At the r2SCAN+rVV10 level, the (01-15) surface of Ba3LaO4 (R-3m) shows a work function of 2.68 eV.
At the r2SCAN+rVV10 level, the (130) surface plane of In₂PdSr (Cmcm) shows a work function of 3.59 eV.
According to r2SCAN+rVV10, the (151) surface plane of BiSnSm (Cmcm) has a work function of 3.90 eV.
At the DFT (r2SCAN) level, the (101̄0) surface plane of Hf₅Ge₃N (P6₃/mcm) shows a work function of 4.34 eV.
At the DFT (r2SCAN) level, the (110) surface plane of OsWTa₂ (Fm3̄m) shows a work function of 4.80 eV.
According to r2SCAN+rVV10, the (110) surface plane of BiHg₃Cs (Cmcm) has a work function of 3.88 eV.
At the DFT (r2SCAN) level, the (111) surface plane of GaIrSc₂ (Fm3̄m) shows a work function of 3.76 eV.
According to DFT (r2SCAN), the (110) surface plane of rock-salt indium arsenide has a work function of 4.51 eV. When InAs (F-43m) is measured, the work function is 4.9 eV (single crystal, (110) face, cleaved facet).
According to DFT (r2SCAN), the (210) surface plane of ordered ScIn₀.₅Al₀.₅ (Fm3̄m) has a work function of 3.67 eV.
At the DFT (PBEsol) level, the (100) surface plane of Al₂Th₂C₃ (Pnnm) shows a work function of 3.46 eV.
At the r2SCAN+rVV10 level, the (301) surface plane of Ac₂CaGe₂ (P4/mbm) shows a work function of 3.06 eV.
According to DFT (r2SCAN), the (130) surface plane of TlTi₃N (Cmcm) has a work function of 3.91 eV.
At the DFT (r2SCAN) level, the (11-20) surface of Ni2TiSi (P63/mmc) (no spin) shows a work function of 4.76 eV.
According to DFT (r2SCAN), the (011) surface plane of Ga₂Au₃Rb (Pnma) has a work function of 3.26 eV.
According to DFT (r2SCAN), the (013) surface of Co3Al2B2 (P2/m) has a work function of 4.80 eV.
According to DFT (r2SCAN), the (210) surface plane of Co₄Fe₅ (I4/mmm) has a work function of 4.28 eV.
At the r2SCAN+rVV10 level, the (001) surface plane of In₅Hg₂Te₂ (Cmce) shows a work function of 3.94 eV.
According to DFT (r2SCAN), the (011) surface plane of Pd₃Ba₂ (Cmce) has a work function of 2.20 eV.
According to DFT (r2SCAN), the (110) surface plane of ZnNi₆Sb (Fm3̄m) has a work function of 4.30 eV.
According to DFT (r2SCAN), the (111) surface of Fe2CoAl (P4/nmm) has a work function of 4.28 eV.
According to DFT (r2SCAN), the (010) surface plane of In₄AgSr (Cmcm) has a work function of 4.02 eV.
According to DFT (r2SCAN), the (001) surface of SnIrTe (P21/c) has a work function of 4.79 eV.
At the DFT (r2SCAN) level, the (112) surface plane of In₂IrLa (Pbcm) shows a work function of 3.73 eV.
At the DFT (r2SCAN) level, the (011̄3) surface plane of CuIr₂ (P3̄m1) shows a work function of 4.79 eV.